Crystal, System, Method, Remark, Shift on doping of the lowest level into which the valence band edge splits [eV], Spectral weight of the lowest level into which the valence band edge splits [%], Shift on doping of the second-lowest level into which the valence band edge splits [eV], Spectral weight of the second-lowest level into which the valence band edge splits [%]
"2H-WS₂:N (P63/mmc, 6.25% S-site substitution, [N] = 2.3×10²¹ cm⁻³)", "bulk layered crystal, periodic array of neutral dopants, at the undoped r2SCAN+rVV10 lattice, no spin-orbit coupling", LAK on r²SCAN+rVV10 geometries, not checked against measurements; its carriers are neither clearly free nor bound; the valence band edge is ill-defined, -0.554, 39, 0.792, 53
heavily doped Ge (Fd-3m) with In substituting for 1.85% of the host atoms (8.1×10²⁰ cm⁻³), "periodic array of neutral dopants, at the undoped r2SCAN lattice, no spin-orbit coupling, conduction band edge taken at L", TASK on r²SCAN geometries, not checked against measurements, -0.786, 9, 0.190, 90